Compound  Space group  Functional  Volume [Å³/atom]
monoclinic Cs2H8Ru  C2/c, no. 15  r2SCAN meta-GGA  15.5
monoclinic AlSb3Zn3  C2/c, no. 15  r2SCAN+rVV10  25.4
trigonal Mg2Sc2Se5  P-3m1, no. 164  r2SCAN+rVV10  25.3
monoclinic Au2O5Ru  P2_1/c, no. 14  r2SCAN+rVV10  12.0
ilmenite-type CaPbO3  R-3  r2SCAN meta-GGA  14.5
orthorhombic OSSn  Pca2_1, no. 29  r2SCAN+rVV10  19.0
rhombohedral AlNiSi2Sr  R-3m, no. 166  r2SCAN meta-GGA  18.7
tetragonal HfNa3O5Tb  P4/nmm, no. 129  r2SCAN meta-GGA  14.3